Simulation summary

We ran r²SCAN on MgScSe₂ (space group R-3m) (remark: without LO-TO splitting) and found that its ω_max(Γ) is 267 cm-1.
When ScHBrI (space group R3m) is calculated with rVV10 (remark: without LO-TO splitting), the ω_max(Γ) is 892 cm-1.
When titanium(II) selenide (space group P6₃/mmc) (uniaxial strain ε = -0.5% along [0001]) is calculated with DFT-LDA (remark: without LO-TO splitting), the ω_max(Γ) is 281 cm-1.
When HfMoSn₂S₈ (space group C2/m) is calculated with GGA-PBEsol (remark: without LO-TO splitting), the ω_max(Γ) is 337 cm-1.
We ran GGA-PBEsol on K₂CuCl (space group Cmcm) (lattice parameters set to K₂CuBr values) (remark: doubtful: a control may not isolate what it is meant to, or may not be quite as described; without LO-TO splitting) and found that its ω_max(Γ) is 232 cm-1.
When ZrVS₃Te (space group P3m1) is calculated with rVV10 (remark: without LO-TO splitting), the ω_max(Γ) is 338 cm-1.
We ran GGA-PBEsol on Ga3Al3P4As2 (space group Pmm2) (remark: without LO-TO splitting) and found that its ω_max(Γ) is 443 cm-1.
When Pd7Sn (space group Fm-3m) is calculated with r²SCAN (remark: without LO-TO splitting), the ω_max(Γ) is 219 cm-1.
We ran GGA-PBEsol on CsRbPb2STe2 (space group Cm) (remark: without LO-TO splitting) and found that its ω_max(Γ) is 235 cm-1.
We ran GGA-PBEsol on Ru₂Si (space group Fm-3m) (at p = 4 GPa) (remark: without LO-TO splitting) and found that its ω_max(Γ) is 416 cm-1.
We ran MACE-MPA-0+D3(BJ) (machine-learned potential) on Sr₃CaS₄ (space group P4/mmm) (remark: without LO-TO splitting) and found that its ω_max(Γ) is 274 cm-1.
When MoGaO₄ (space group Cmmm) is calculated with r²SCAN (remark: without LO-TO splitting), the ω_max(Γ) is 835 cm-1.
We ran HSE on InAlO3 (space group P21/m) (remark: without LO-TO splitting) and found that its ω_max(Γ) is 802 cm-1.
When Y₆Pd₂LiZn₃ (space group I4mm) is calculated with MACE-MPA-0 (machine-learned potential) (remark: without LO-TO splitting), the ω_max(Γ) is 292 cm-1.
When MgB₂SiO₆ (space group R-3) is calculated with r²SCAN (remark: without LO-TO splitting), the ω_max(Γ) is 1253 cm-1.
When RuAl₂ (space group Fddd) (at p = 3 GPa) is calculated with PET-MAD-S 1.6 (machine-learned potential) (remark: without LO-TO splitting), the ω_max(Γ) is 478 cm-1.